1. gas-phase reaction W(NH2)5 → W(NH2)4 + NH2: a collision-limit estimate on r²SCAN-D4//PBE0-D3(BJ) (remark: not checked against measurements; a ground state's spin is unsure) log10 of an upper bound on the high-pressure rate constant in s⁻¹ (200 °C) -20.1, log10 of an upper bound on the high-pressure rate constant in s⁻¹ (300 °C) -13.6, log10 of an upper bound on the high-pressure rate constant in s⁻¹ (400 °C) -9.0
2. the gas-phase reaction TaMeF4 → TaMeF3 + F: a collision-limit estimate on ωB97M-V//PBE0-D3(BJ) (remark: not checked against measurements) log10 of an upper bound on the high-pressure rate constant in s⁻¹ (200 °C) -46.9, log10 of an upper bound on the high-pressure rate constant in s⁻¹ (300 °C) -35.5, log10 of an upper bound on the high-pressure rate constant in s⁻¹ (400 °C) -27.6
3. gas-phase reaction TiCl4(OH2) → TiCl4 + H2O: a collision-limit estimate on ωB97M(2)//PBE0-D3(BJ) (remark: not checked against measurements; at the collision or kT/h limit) log10 of an upper bound on the high-pressure rate constant in s⁻¹ (200 °C) 13.0
4. gas-phase reaction [GaMe2(OtBu)]2 → 2 GaMe2(OtBu): a collision-limit estimate on PBE0-D3(BJ) (remark: not checked against measurements) log10 of an upper bound on the high-pressure rate constant in s⁻¹ (200 °C) 0.1, log10 of an upper bound on the high-pressure rate constant in s⁻¹ (300 °C) 3.7, log10 of an upper bound on the high-pressure rate constant in s⁻¹ (400 °C) 6.3
5. gas-phase reaction GaEt3(OMe2) → GaEt3 + Me2O: a collision-limit estimate on ωB97M(2)//PBE0-D3(BJ) (remark: not checked against measurements) log10 of an upper bound on the high-pressure rate constant in s⁻¹ (200 °C) 11.9, log10 of an upper bound on the high-pressure rate constant in s⁻¹ (300 °C) 12.9
6. the gas-phase reaction ZnCl(NEt2) → ZnCl + NEt2: a collision-limit estimate on PBE0-D3(BJ) (remark: not checked against measurements) log10 of an upper bound on the high-pressure rate constant in s⁻¹ (200 °C) -11.4, log10 of an upper bound on the high-pressure rate constant in s⁻¹ (300 °C) -6.2, log10 of an upper bound on the high-pressure rate constant in s⁻¹ (400 °C) -2.5
7. the gas-phase reaction Co(thd)2 → Co(thd) + thd, thd: 2,2,6,6-tetramethyl-3,5-heptanedionato: a collision-limit estimate on ωB97M-V//PBE0-D3(BJ) (remark: not checked against measurements) log10 of an upper bound on the high-pressure rate constant in s⁻¹ (200 °C) -28.3, log10 of an upper bound on the high-pressure rate constant in s⁻¹ (300 °C) -19.6, log10 of an upper bound on the high-pressure rate constant in s⁻¹ (400 °C) -13.4
8. gas-phase reaction Ca(Me-amd)2 → Ca(Me-amd) + Me-amd, Me-amd: N,N'-dimethylacetamidinato: a collision-limit estimate on r²SCAN-D4//PBE0-D3(BJ) (remark: not checked against measurements) log10 of an upper bound on the high-pressure rate constant in s⁻¹ (200 °C) -24.2, log10 of an upper bound on the high-pressure rate constant in s⁻¹ (300 °C) -16.4, log10 of an upper bound on the high-pressure rate constant in s⁻¹ (400 °C) -11.0
9. gas-phase reaction SbF3 → SbF2 + F: a collision-limit estimate on PBE0-D3(BJ) (remark: not checked against measurements) log10 of an upper bound on the high-pressure rate constant in s⁻¹ (200 °C) -34.7, log10 of an upper bound on the high-pressure rate constant in s⁻¹ (300 °C) -25.7, log10 of an upper bound on the high-pressure rate constant in s⁻¹ (400 °C) -19.3
10. gas-phase reaction BEt3 → BEt2 + Et: a collision-limit estimate on CCSD(T)//PBE0-D3(BJ) (remark: not checked against measurements) log10 of an upper bound on the high-pressure rate constant in s⁻¹ (200 °C) -24.9, log10 of an upper bound on the high-pressure rate constant in s⁻¹ (300 °C) -16.9, log10 of an upper bound on the high-pressure rate constant in s⁻¹ (400 °C) -11.3
11. gas-phase reaction GeF → Ge + F: a collision-limit estimate on r²SCAN-D4//PBE0-D3(BJ) (remark: not checked against measurements) log10 of an upper bound on the high-pressure rate constant in s⁻¹ (200 °C) -41.7, log10 of an upper bound on the high-pressure rate constant in s⁻¹ (300 °C) -31.8, log10 of an upper bound on the high-pressure rate constant in s⁻¹ (400 °C) -24.8
12. the gas-phase reaction BeH2 → BeH + H: a collision-limit estimate on CCSD(T)//PBE0-D3(BJ) (remark: not checked against measurements) log10 of an upper bound on the high-pressure rate constant in s⁻¹ (200 °C) -26.7, log10 of an upper bound on the high-pressure rate constant in s⁻¹ (300 °C) -19.1, log10 of an upper bound on the high-pressure rate constant in s⁻¹ (400 °C) -13.8
13. gas-phase reaction SiF4(py) → SiF4 + pyridine, py: pyridine: a collision-limit estimate on r²SCAN-D4//PBE0-D3(BJ) (remark: not checked against measurements) log10 of an upper bound on the high-pressure rate constant in s⁻¹ (200 °C) 12.9
14. gas-phase reaction Zr(NH2)4 → Zr(NH2)3 + NH2: a collision-limit estimate on CCSD(T)//PBE0-D3(BJ) (remark: not checked against measurements) log10 of an upper bound on the high-pressure rate constant in s⁻¹ (200 °C) -27.6, log10 of an upper bound on the high-pressure rate constant in s⁻¹ (300 °C) -19.8, log10 of an upper bound on the high-pressure rate constant in s⁻¹ (400 °C) -14.2
15. gas-phase reaction [ZnCl(OAc)]2 → 2 ZnCl(OAc): a collision-limit estimate on ωB97M(2)//PBE0-D3(BJ) (remark: not checked against measurements) log10 of an upper bound on the high-pressure rate constant in s⁻¹ (200 °C) 6.6, log10 of an upper bound on the high-pressure rate constant in s⁻¹ (300 °C) 8.8, log10 of an upper bound on the high-pressure rate constant in s⁻¹ (400 °C) 10.4
16. gas-phase reaction NbO(OtBu)3 → NbO(OtBu)2 + OtBu: a collision-limit estimate on ωB97M-V//PBE0-D3(BJ) (remark: not checked against measurements) log10 of an upper bound on the high-pressure rate constant in s⁻¹ (200 °C) -29.8, log10 of an upper bound on the high-pressure rate constant in s⁻¹ (300 °C) -20.9, log10 of an upper bound on the high-pressure rate constant in s⁻¹ (400 °C) -14.6